DFT results

With DFT (r2SCAN), we obtain for Y₆Ge₂PS₃ (space group #12) a plasma frequency of 3.24 eV, a rms Fermi velocity of 7.21 ×10⁵ m/s, a resistivity times mean free path of 34.2 ×10⁻¹⁶ Ω m², a lowest plasma frequency of 3.04 eV, a highest plasma frequency of 3.37 eV and a resistivity times mean free path along best axis of 30.8 ×10⁻¹⁶ Ω m². With DFT (r2SCAN), we obtain for Ru₄IrGa₅ (space group #123) a plasma frequency of 6.51 eV, a rms Fermi velocity of 5.58 ×10⁵ m/s, a resistivity times mean free path of 7.97 ×10⁻¹⁶ Ω m², a lowest plasma frequency of 5.72 eV, a highest plasma frequency of 6.86 eV and a resistivity times mean free path along best axis of 6.92 ×10⁻¹⁶ Ω m². With DFT (r2SCAN), we obtain for Lu2CoAl3 (space group P63/mmc) a plasma frequency of 2.40 eV, a rms Fermi velocity of 3.07 ×10⁵ m/s, a resistivity times mean free path of 28.3 ×10⁻¹⁶ Ω m², a lowest plasma frequency of 2.36 eV, a highest plasma frequency of 2.43 eV and a resistivity times mean free path along best axis of 27.7 ×10⁻¹⁶ Ω m². Calculations on Zr4Nb2Ge3C3 (space group C2/c) with DFT (r2SCAN) yield a plasma frequency of 3.82 eV, a rms Fermi velocity of 4.71 ×10⁵ m/s, a resistivity times mean free path of 17.1 ×10⁻¹⁶ Ω m², a lowest plasma frequency of 2.73 eV, a highest plasma frequency of 4.35 eV and a resistivity times mean free path along best axis of 13.6 ×10⁻¹⁶ Ω m². Calculations on SrPdSn₂Ge (space group #107) with DFT (r2SCAN) yield a plasma frequency of 4.13 eV, a rms Fermi velocity of 7.28 ×10⁵ m/s, a resistivity times mean free path of 22.6 ×10⁻¹⁶ Ω m², a lowest plasma frequency of 3.67 eV, a highest plasma frequency of 4.33 eV and a resistivity times mean free path along best axis of 21.5 ×10⁻¹⁶ Ω m². With DFT (r2SCAN), we obtain for ScHfGe₂ (space group #38) a plasma frequency of 3.44 eV, a rms Fermi velocity of 5.00 ×10⁵ m/s, a resistivity times mean free path of 21.3 ×10⁻¹⁶ Ω m², a lowest plasma frequency of 2.54 eV, a highest plasma frequency of 4.48 eV and a resistivity times mean free path along best axis of 12.5 ×10⁻¹⁶ Ω m². With r2SCAN+rVV10, we obtain for Ca₅Bi₃O (space group #140) a plasma frequency of 2.23 eV, a rms Fermi velocity of 4.19 ×10⁵ m/s, a resistivity times mean free path of 45.7 ×10⁻¹⁶ Ω m², a lowest plasma frequency of 0.30 eV, a highest plasma frequency of 2.72 eV and a resistivity times mean free path along best axis of 30.7 ×10⁻¹⁶ Ω m². Calculations on Sr₂In₃Ge (space group #8) with DFT (r2SCAN) yield a plasma frequency of 3.03 eV, a rms Fermi velocity of 5.23 ×10⁵ m/s, a resistivity times mean free path of 30.0 ×10⁻¹⁶ Ω m², a lowest plasma frequency of 2.29 eV, a highest plasma frequency of 3.63 eV and a resistivity times mean free path along best axis of 22.9 ×10⁻¹⁶ Ω m².